DFT results

crystal	space group	theory	result
Ti8Ge2Sb	C2/m	r2SCAN	Sb 5s orbital occupancy per atom 1.5; normalized first moment of the occupied Sb 5s projected density of states about EF -10.71 eV; Sb 5p orbital occupancy per atom 3.8; normalized first moment of the occupied Sb 5p projected density of states about EF -4.17 eV
Cr5Al intermetallic	Cmmm	r2SCAN	Cr 3d orbital occupancy per atom 5.1; occupied Cr 3d band centre relative to the VBM -2.45 eV; Al 3p orbital occupancy per atom 2.5; occupied Al 3p band centre relative to the VBM -3.42 eV
chromium manganese germanide CrMn6Ge6	P6/mmm	r2SCAN	Cr 3d orbital occupancy per atom 4.9; normalized first moment of the occupied Cr 3d projected density of states about EF -2.13 eV; Mn 3d orbital occupancy per atom 5.9; normalized first moment of the occupied Mn 3d projected density of states about EF -2.34 eV; Ge 4s orbital occupancy per atom 1.5; normalized first moment of the occupied Ge 4s projected density of states about EF -9.16 eV
Ti6BBi2	P-62m	r2SCAN	Ti 3d orbital occupancy per atom 3.0; normalized first moment of the occupied Ti 3d projected density of states about EF -1.56 eV; B 2p orbital occupancy per atom 2.8; normalized first moment of the occupied B 2p projected density of states about EF -2.69 eV; Bi 6s orbital occupancy per atom 1.6; normalized first moment of the occupied Bi 6s projected density of states about EF -12.10 eV
barium tantalum arsenide Ba2TaAs3	Cmcm	r2SCAN+rVV10	As 4p orbital occupancy per atom 4.1; normalized first moment of the occupied As 4p projected density of states about EF -2.92 eV
yttrium uranium carbide YUC2	R-3m	r2SCAN	Y 4d orbital occupancy per atom 1.7; U 6d orbital occupancy per atom 2.7; U 5f orbital occupancy per atom 2.5; normalized first moment of the occupied U 5f projected density of states about EF -1.00 eV; C 2p orbital occupancy per atom 3.1; normalized first moment of the occupied C 2p projected density of states about EF -1.74 eV
scandium vanadium iron carbide Sc2V4Fe3C3	C2/c	r2SCAN	C 2p orbital occupancy per atom 3.3; normalized first moment of the occupied C 2p projected density of states about EF -3.88 eV
Y4Mg3Bi intermetallic	R-3m	r2SCAN	Y 4d orbital occupancy per atom 2.4; normalized first moment of the occupied Y 4d projected density of states about EF -1.38 eV; Bi 6s orbital occupancy per atom 1.6; normalized first moment of the occupied Bi 6s projected density of states about EF -11.58 eV; Bi 6p orbital occupancy per atom 3.8; normalized first moment of the occupied Bi 6p projected density of states about EF -3.29 eV
Rb2Ga2Sb2Se	C2/m	r2SCAN+rVV10	Rb 4p orbital occupancy per atom 6.0; occupied Rb 4p band centre relative to the VBM -11.65 eV; Ga 4s orbital occupancy per atom 1.1; occupied Ga 4s band centre relative to the VBM -6.56 eV; Ga 4p orbital occupancy per atom 1.9; Sb 5s orbital occupancy per atom 1.6
AgTe2Cl	P21/c	r2SCAN+rVV10	Ag 4d orbital occupancy per atom 9.9; occupied Ag 4d band centre relative to the VBM -3.14 eV; Te 5s orbital occupancy per atom 1.9; occupied Te 5s band centre relative to the VBM -11.13 eV; Te 5p orbital occupancy per atom 4.0; occupied Te 5p band centre relative to the VBM -2.84 eV
Ba2Pd6SiAs	R-3m	r2SCAN	As 4s orbital occupancy per atom 1.5; normalized first moment of the occupied As 4s projected density of states about EF -12.16 eV; As 4p orbital occupancy per atom 3.9; normalized first moment of the occupied As 4p projected density of states about EF -3.98 eV
cesium bismuth nitride CsBiN	C2/m	r2SCAN+rVV10	N 2p orbital occupancy per atom 3.1; normalized first moment of the occupied N 2p projected density of states about EF -8.83 eV
rubidium gallium aluminum sulfide Rb2GaAlS4	Fddd	r2SCAN+rVV10	S 3p orbital occupancy per atom 4.9; occupied S 3p band centre relative to the VBM -1.68 eV
CuZn2WO6	P1	r2SCAN+U	Cu 3d orbital occupancy per atom 9.2; occupied Cu 3d band centre relative to the VBM -3.38 eV; Zn 3d orbital occupancy per atom 9.9; occupied Zn 3d band centre relative to the VBM -4.66 eV; W 5d orbital occupancy per atom 3.0; occupied W 5d band centre relative to the VBM -4.73 eV
strontium copper gold antimonide Sr2Cu4AuSb3	P-4m2	r2SCAN	Cu 3d orbital occupancy per atom 9.8; normalized first moment of the occupied Cu 3d projected density of states about EF -3.13 eV; Au 5d orbital occupancy per atom 9.8; normalized first moment of the occupied Au 5d projected density of states about EF -4.79 eV; Sb 5s orbital occupancy per atom 1.7; normalized first moment of the occupied Sb 5s projected density of states about EF -9.86 eV
K5AuO2At2	Pbam	r2SCAN+rVV10	At 6p orbital occupancy per atom 5.6; occupied At 6p band centre relative to the VBM -3.03 eV